Calculated properties

LaIn2AuO6 [P-1] | MACE-MPA-0 (machine-learned potential) (remark: without LO-TO splitting) | highest phonon wavenumber at q = 0 (without LO–TO splitting) 576 cm-1
PtS [P42/mmc], -1.5% uniaxial strain along [100] | DFT (r2SCAN) (remark: without LO-TO splitting) | highest phonon wavenumber at q = 0 (without LO–TO splitting) 475 cm-1
HgHI [P1] | HSE06+D3(BJ) (remark: without LO-TO splitting) | highest phonon wavenumber at q = 0 (without LO–TO splitting) 4317 cm-1
hcp Ir [P63/mmc] | optB88-vdW (remark: without LO-TO splitting) | highest phonon wavenumber at q = 0 (without LO–TO splitting) 192 cm-1